First-principles data

| crystal | system | functional | remark | solute-induced increase in specific grain boundary resistance [fΩ m²] | ASR (area-specific resistance) [fΩ m²] | mean electron reflectance [%] | Landauer conductance divided by cross-sectional area [×10¹⁵ S/m²] |
|---|---|---|---|---|---|---|---|
| C impurity in a Σ3(110) twist boundary of BCC Mo | interstitial solute, N/A = 4.75 nm⁻² | LAK + Landauer transport | the same calculation in r2SCAN missed its lab check on pure metals' clean boundaries; may not be converged | 0.16 | 0.952 | 51.4 | 0.5402 |
| Mn at the [1-10]-tilt Σ11 (113) symmetric grain boundary in fcc Cu | replacing Cu, 1.18 solute atoms per nm² | r2SCAN + Landauer transport | this method missed its lab check on pure metals' clean boundaries; what a magnetic solute adds depends strongly on the functional; may not be converged | 0.0318 | 0.0969 | 9.90 | 1.022 |
| Zn solute at the (10-11)[1-210] STGB in hcp Ru | replacing Ru, 2.53 solute atoms per nm² | r2SCAN + Landauer transport | this method missed its lab check on pure metals' clean boundaries; may not be converged | 0.262 | 0.547 | 47.0 | 0.8601 |